Simulation summary

1. alpha-aluminum oxide [R3̄c, No. 167], complex formed by H at an interstitial site and Ca incorporated on the Al sublattice, ground-state configuration in each charge state: r2SCAN (remark: the supercell may bias an open shell's anisotropy; not checked against measurements) dE_f/dε_∥ ((001) biaxial strain, tension positive, charge state +1, EF = E_VBM) -325 meV/%, rate of change of the formation energy with uniaxial-stress tensile strain along [100], q = +1, Fermi energy at the valence band edge, lowest value over orientations -153 meV/%, maximum strain derivative of the defect formation energy over orientations, uniaxial tension along [100], charge state +1, Fermi level at the VBM -72 meV/%